{"formula": "otherwise H-covered Si(110)", "case": "band of the bend of SiH bonded to three Si (mixed with the bend of H bonded to Ge and Si; 2 modes per cell) at the reacting site after the step GeH3* → GeH* + H2(g) (at two bonded surface atoms (Si-GeH3 and Si-H)), 1.3 nm² cell", "xc": "DFT (PBEsol)", "remark": "not checked against measurements; the product may have lower forms; rough, from few k-points", "infrared intensity (per cell, summed over both in-plane directions) [km/mol]": 540}
{"formula": "α-cristobalite SiO₂(101) surface with 4.9 single silanol groups per nm²", "case": "band of the N-C stretch of CH2 bonded to C and N (mixed with the N-C stretch of CH3 bonded to N; skeletal bend at Hf bonded to three N and two O; the higher in wavenumber of 2 such; one mode per cell) at the reacting site after the step O-H* + Hf(NEtMe)4 → O-Hf(NEtMe)3* + HNEtMe, 1.6 nm² cell", "xc": "r2SCAN+rVV10", "remark": "not checked against measurements; the product may have lower forms", "infrared intensity (per cell, field normal to the surface) [km/mol]": 25}
{"formula": "NH₂/NH-terminated β-Si₃N₄(0001) (6.0 NH₂ nm⁻², 6.0 NH nm⁻²)", "case": "band of the antisymmetric N-H stretch of NH2 bonded to Si (one mode per cell) at the reacting site before the step N-MoF5* + N2H4 → N-MoF4(NHNH2)* + HF (earlier: MoF6 binds at N-H and loses F as HF; one surface proton had also moved), 1.5 nm² cell", "xc": "DFT (PBEsol)", "remark": "not checked against measurements", "infrared intensity (per cell, field normal to the surface) [km/mol]": 3.4}